Computed values

1. As substituting for Si at the Σ5 (310)[001] symmetric tilt grain boundary in fluorite CoSi2, one solute atom per 0.89 nm²: DFT (PBEsol) (remark: not checked against measurements) segregation energy from a substitutional site in bulk CoSi2 (negative if bound) (most stable site) -0.69 eV